DFT results

CuPd2Fe (P4/mmm), (110) face, 7.7 Å film
functional: HSE06
remark: doubtful: the cells may be in different spin or electronic states, so their differences needn't come from the stated change
work function φ: 4.57 eV